Q: What does Boltzmann equation in r²SCAN+rVV10 give for changchengite (BiIrS) (temperature: 300, grain: 20)?
A: The κ_l,avg (300 K, phonon BTE, r2SCAN) is 18.75 W m-1 K-1, the lowest directional κ_L at room temperature (r2SCAN, phonon BTE) is 18.75 W m-1 K-1, the ratio of maximum to minimum directional lattice thermal conductivity at room temperature from the Boltzmann transport equation with the r2SCAN functional is 1.00, the average phonon linewidth-to-frequency ratio at room temperature from the Boltzmann transport equation with r2SCAN is 0.24 %, the off-diagonal share of the lattice thermal conductivity at room temperature from r2SCAN Boltzmann transport is 0.26 % and the κ_l,avg at room temperature and grain size d = 20 nm from r²SCAN Boltzmann transport calculations is 2.98 W m-1 K-1.

Task: estimate the Boltzmann equation in r²SCAN result for AgCuAl2S4 (I-4) (temperature: 300).
Answer: κ_l,avg (300 K, phonon BTE, r2SCAN) 1.98 W m-1 K-1, lowest directional κ_L at room temperature (r2SCAN) 1.78 W m-1 K-1, maximum-to-minimum directional phonon thermal conductivity ratio at room temperature from the r²SCAN functional 1.17, mode-averaged phonon linewidth normalized by frequency at room temperature with the r2SCAN meta-GGA 3.4 % and off-diagonal share of the lattice thermal conductivity at room temperature from r2SCAN Boltzmann transport 7.28 %

Task: estimate the Boltzmann equation in r²SCAN+rVV10 result for SeTe2Zn3 (Imm2) (temperature: 300).
Answer: κ_l,avg (300 K, phonon BTE, r2SCAN) 11.85 W m-1 K-1, lowest directional κ_L at room temperature (r2SCAN, phonon BTE) 11.44 W m-1 K-1, ratio of maximum to minimum directional lattice thermal conductivity at room temperature from the Boltzmann transport equation with the r2SCAN functional 1.07, average phonon linewidth-to-frequency ratio at room temperature from the Boltzmann transport equation with r2SCAN 0.97 % and off-diagonal share of the lattice thermal conductivity at room temperature from r2SCAN Boltzmann transport 0.78 %

Task: estimate the Boltzmann equation in r²SCAN result for AlNOZn (Pna21) (temperature: 300).
Answer: κ_l,avg (300 K, phonon BTE, r2SCAN) 17.06 W m-1 K-1, lowest directional κ_L at room temperature (r2SCAN) 15.2 W m-1 K-1, ratio of maximum to minimum directional lattice thermal conductivity at room temperature from the Boltzmann transport equation with the r2SCAN functional 1.32, average phonon linewidth-to-frequency ratio at room temperature from the Boltzmann transport equation with r2SCAN 1.32 % and off-diagonal share of the lattice thermal conductivity at room temperature from r2SCAN Boltzmann transport 1.44 %

Task: estimate the Boltzmann equation in r²SCAN result for the cadmium beryllium telluride Cd3BeTe4 (I-42m) (temperature: 300).
Answer: κ_l,avg (300 K, phonon BTE, r2SCAN) 4.34 W m-1 K-1, lowest directional κ_L at room temperature (r2SCAN, phonon BTE) 3.85 W m-1 K-1, ratio of maximum to minimum directional lattice thermal conductivity at room temperature from the Boltzmann transport equation with the r2SCAN functional 1.19 and mode-averaged phonon linewidth normalized by frequency at room temperature with the r2SCAN meta-GGA 1.1 %

Task: estimate the Boltzmann equation in r²SCAN+rVV10 result for Y5CuTe4 (C2/m) (temperature: 300) (remark: without scattering by electrons; metallic, and in good metals electrons carry most of the heat; the lattice part leaves out scattering by electrons, so may be too high).
Answer: κ_l,avg (300 K, phonon BTE, r2SCAN) 7.78 W m-1 K-1, lattice thermal conductivity along the least conductive direction at room temperature (dispersion-corrected r2SCAN) 5.86 W m-1 K-1 and κ_lat anisotropy (most conductive over least conductive direction) at room temperature in r2SCAN with a dispersion correction 1.53

Task: estimate the Boltzmann equation in r²SCAN+rVV10 result for Cu2S3Si (Cmc21) (temperature: 300, grain: 30).
Answer: κ_l,avg (300 K, phonon BTE, r2SCAN) 6.49 W m-1 K-1, lowest directional κ_L at room temperature (r2SCAN, phonon BTE) 6.25 W m-1 K-1, ratio of maximum to minimum directional lattice thermal conductivity at room temperature from the Boltzmann transport equation with the r2SCAN functional 1.11, average phonon linewidth-to-frequency ratio at room temperature from the Boltzmann transport equation with r2SCAN 2.60 %, off-diagonal share of the lattice thermal conductivity at room temperature from r2SCAN Boltzmann transport 2.00 % and κ_l,avg at room temperature and grain size d = 30 nm from r²SCAN Boltzmann transport calculations 1.40 W m-1 K-1
Experiment gives it a thermal conductivity of 2.3 W/(m K) (high-temperature form, 300 K).

Q: What does Boltzmann equation in r²SCAN give for the titanium tin oxide TiSn2O4 (P42/mbc) (temperature: 300)?
A: The κ_l,avg (300 K, phonon BTE, r2SCAN) is 3.35 W m-1 K-1, the lowest directional κ_L at room temperature (r2SCAN, phonon BTE) is 2.19 W m-1 K-1, the ratio of maximum to minimum directional lattice thermal conductivity at room temperature from the Boltzmann transport equation with the r2SCAN functional is 2.60, the average phonon linewidth-to-frequency ratio at room temperature from the Boltzmann transport equation with r2SCAN is 5.60 % and the off-diagonal share of the lattice thermal conductivity at room temperature from r2SCAN Boltzmann transport is 16.82 %.

Q: What does Boltzmann equation in r²SCAN give for the zirconium tin oxide Zr3SnO8 (P1) (temperature: 300, grain: 20)?
A: The κ_l,avg (300 K, phonon BTE, r2SCAN) is 6.55 W m-1 K-1, the lowest directional κ_L at room temperature (r2SCAN, phonon BTE) is 5.99 W m-1 K-1, the ratio of maximum to minimum directional lattice thermal conductivity at room temperature from the Boltzmann transport equation with the r2SCAN functional is 1.20, the average phonon linewidth-to-frequency ratio at room temperature from the Boltzmann transport equation with r2SCAN is 1.81 %, the off-diagonal share of the lattice thermal conductivity at room temperature from r2SCAN Boltzmann transport is 6.33 % and the direction-averaged κ_L (r2SCAN, 300 K, 20 nm grains) is 3.11 W m-1 K-1.

Q: What does Boltzmann equation in r²SCAN give for zinc-blende magnesium telluride (temperature: 300)?
A: The κ_l,avg (300 K, phonon BTE, r2SCAN) is 18.07 W m-1 K-1, the lowest directional κ_L at room temperature (r2SCAN, phonon BTE) is 18.07 W m-1 K-1, the ratio of maximum to minimum directional lattice thermal conductivity at room temperature from the Boltzmann transport equation with the r2SCAN functional is 1.00, the average phonon linewidth-to-frequency ratio at room temperature from the Boltzmann transport equation with r2SCAN is 0.78 % and the off-diagonal share of the lattice thermal conductivity at room temperature from r2SCAN Boltzmann transport is 0.63 %.

Task: estimate the Boltzmann equation in r²SCAN+rVV10 result for BCa2N (Pnma) (temperature: 300, grain: 20) (remark: without scattering by electrons; metallic, and in good metals electrons carry most of the heat; the lattice part leaves out scattering by electrons, so may be too high).
Answer: κ_l,avg (300 K, phonon BTE, r2SCAN) 3.24 W m-1 K-1, lowest directional κ_L at room temperature (r2SCAN, phonon BTE) 1.54 W m-1 K-1, ratio of maximum to minimum directional lattice thermal conductivity at room temperature from the Boltzmann transport equation with the r2SCAN functional 3.60 and direction-averaged κ_L (r2SCAN, 300 K, 20 nm grains) 1.89 W m-1 K-1

Q: What does Boltzmann equation in r²SCAN give for Ag2NiF6 (P21/c) (temperature: 300) (remark: without scattering by electrons or spins)?
A: The κ_l,avg (300 K, phonon BTE, r2SCAN) is 1.91 W m-1 K-1, the lowest directional κ_L at room temperature (r2SCAN) is 1.41 W m-1 K-1 and the maximum-to-minimum directional phonon thermal conductivity ratio at room temperature from the r²SCAN functional is 1.63.